Simulation summary

When Sn2Sb2STe4 in #164 is calculated with LAK, the direction-averaged hole mass mh (harmonic mean) is 0.073 m0.
When ordered K0.5Na1.5CuAs in #6 is calculated with GGA-PBEsol, the direction-averaged hole mass mh (harmonic mean) is 0.906 m0, the G_VRH is 14.88 GPa, the polycrystalline Young's modulus (Hill) is 38.23 GPa, the frequency of the highest optical mode at Γ in the computed cell is 293.6 cm^-1, the mixing enthalpy with respect to Cmcm Na2CuAs and Cmcm K2CuAs is 20.45 meV per atom and the Poisson's ratio νH in the Hill approximation is 0.285.
We ran BEEF-vdW on AgInS2 in P-4m2 and found that its lowest q = 0 optical phonon frequency ν_opt (minus sign if imaginary) is 33.70 cm^-1.
We ran GGA-PBEsol on Ti3W3Ge2Si in P-62m and found that its Debye temperature (elastic) is 387.2 K.
When La2CuSiAl6 in #99 is calculated with LAK, the calculated band gap is 0.0 eV.
When WAu2Ag in #123 is calculated with vdW-DF3-opt1, the cell volume per atom is 17 Å³ per atom.
When BeTe in #136 is calculated with MS1, the formation energy per atom is -0.4 eV/atom.
When Cu3SbTe3S in #160 is calculated with GGA-PBEsol, the cell volume per atom is 25 Å³ per atom.
When B2 RuHf is calculated with GGA-PBEsol, the bulk modulus B0 is 216 GPa.
We ran OFR2 on Ni7Ag in #225 and found that its calculated band gap is 0.0 eV.
When CaTl2Br4 in C2/m is calculated with r2SCAN meta-GGA, the cell volume per atom is 35 Å³ per atom.
When Co2Si in #189 is calculated with BEEF-vdW, the density of states within about 0.2 eV of the Fermi energy is 0.786 states/eV per atom, the spin polarization near the Fermi level is -48.41 % and the maximum local spin moment is 1.136 Bohr magnetons.